Within DFT (PBEsol), V substituting for Ni in Ni (Fm-3m) (1 in 27) is found to have a lattice parameter a of 3.468 angstrom, a doped-site bond distance d_avg, averaged over the 12 nearest neighbours of 2.443 angstrom and a lattice volume change on a per-atom basis of 0.344 %.
SrAg4Zn (P3m1) was studied in HSE06 hybrid DFT, where its electronic DOS in a window of about ±0.4 eV centered on the Fermi energy equals 0.349 states/eV per atom.
the (11-20) Pt2Ga2Al surface (P-3m1, No. 164) (slab thickness = 12.7 Å) was studied in rev-vdW-DF2 (remark: doubtful: it includes the strain energy of another functional's geometry), where its surface energy σ equals 1.28 J m⁻².
The point defect As_N in Ba4N2F (R-3m, No. 166) (sublattice concentration 1/8) was studied in r2SCAN meta-GGA, where its substitution energy E_sub equals -0.29 eV.